| crystal | symmetry | functional | permittivity at 633 nm (ε1) | permittivity at 633 nm (ε2) |
|---|---|---|---|---|
| ZrCuZn₂ | F4̄3m, #216 | DFT (r2SCAN) | -0.08 | 20 |
| tin telluride | P6₃/mmc, #194 | r2SCAN+rVV10 | 17 | 39 |
| TaP₂Se₆ | R3, #146 | r2SCAN+rVV10 | 12 | 11 |
| Ca₇SnGe₂N₂ | Cmmm, #65 | DFT (r2SCAN) | 6.6 | 11 |
| LaY₂As₃ | Immm, #71 | r2SCAN+rVV10 | 8.3 | 9.7 |
| Y3RuAl3Ge2 | P-62m | DFT (r2SCAN) | 12 | 18 |
| La₂RhZnIn | P2₁/m, #11 | DFT (r2SCAN) | -0.01 | 19 |
| Ca₂Ir₂InSn₃ | Cm, #8 | DFT (r2SCAN) | 0.66 | 14 |
| Ca₃Au₂Si₄ | C2/m, #12 | DFT (r2SCAN) | 6.2 | 13 |
| ZrPdIn | P6̄2m, #189 | DFT (r2SCAN) | 3.4 | 31 |
| AuCd₃ | P6₃cm, #185 | DFT (r2SCAN) | -21 | 38 |
| LaY₂ScO | P4/mmm, #123 | DFT (r2SCAN) | -5.2 | 16 |
| Ca₂NiAl₄Ge₂ | I4/mmm, #139 | DFT (r2SCAN) | 19 | 20 |
| Au₆ZnSn | C2/m, #12 | DFT (r2SCAN) | -16 | 13 |
| Y₄HfN₅ | I4, #79 | DFT (r2SCAN) | 2.4 | 0.38 |
| CaRhAuSi2 | I-4m2 | DFT (r2SCAN) | -6.4 | 9.9 |
| Ba₂Sc₂Bi₂P | I4/mmm, #139 | r2SCAN+rVV10 | 10 | 11 |
| SrAg₁₀Al₂ | Fmmm, #69 | DFT (r2SCAN) | -19 | 12 |
| La₄Al₅Br₂ | Cmmm, #65 | DFT (r2SCAN) | 2.6 | 13 |
| CaRhZn | Pnma | DFT (r2SCAN) | -3.2 | 18 |
| BaSrInGa | Amm2, #38 | DFT (r2SCAN) | 0.99 | 15 |
| dicobalt arsenide | P6̄2m, #189 | DFT (r2SCAN) | 5.1 | 24 |
| Zr₂AuAl | P4/mmm, #123 | DFT (r2SCAN) | -1.5 | 21 |
| Ti₂Nb₆Ru | C2/m, #12 | DFT (r2SCAN) | -4.5 | 29 |